Computed values

| Compound | Space group | Method | Spin polarisation of the current, negative for the minority spin [%] | Lowest plasma frequency of any direction [eV] | Highest plasma frequency of any direction [eV] | Resistivity times mean free path [10⁻¹⁶ Ω m²] | Resistivity times mean free path, along the best axis [10⁻¹⁶ Ω m²] | Resistivity times mean free path, along the worst axis [10⁻¹⁶ Ω m²] |
|---|---|---|---|---|---|---|---|---|
| Ti$_{6}$Ni$_{17}$Si$_{7}$ | Fm$\bar{3}$m, No. 225 | r2SCAN | 0.00 | 1.84 | 1.84 | 28.6 | 28.6 | 28.6 |